DFT results

1. FeCoPt (P63/mmc), at 1.5 GPa: r2SCAN N(E) within ~0.2 eV of E_F 0.295 states/eV per atom, electron spin polarization in an energy window around E_F -10.26 %, largest local magnetic moment (spin contribution) 3.084 Bohr magnetons
2. KAlTe2 (P42/m), -3% biaxial strain in the (001) plane: mBJ computed minimum direct energy gap 3.155 eV
3. orthorhombic aluminum oxybromide (Pmmn): DSH computed minimum direct energy gap 7.083 eV
4. monoclinic VTe₃ (P2₁/m): r²SCAN+rVV10 N(E) within ~0.2 eV of E_F 0.501 states/eV per atom, electron spin polarization in an energy window around E_F 28.37 %, largest local magnetic moment (spin contribution) 1.198 Bohr magnetons
5. hexagonal TaAg₂ (P6₄22): PET-MAD-S 1.6 (machine-learned potential) formation energy per atom 0.57 eV atom⁻¹
6. tetragonal ZrAu₄ (I4/m): HSEsol+SOC computed energy band gap 0.00 eV
7. tetragonal CrRh₆Ag (P4/mmm): AM05 (remark: doubtful: it includes the strain energy of another functional's geometry) formation energy per atom 0.05 eV atom⁻¹
8. tetragonal La₂Ir₄GaPb₃ (P4̄m2): PBEsol N(E) within ~0.2 eV of E_F 0.602 states/eV per atom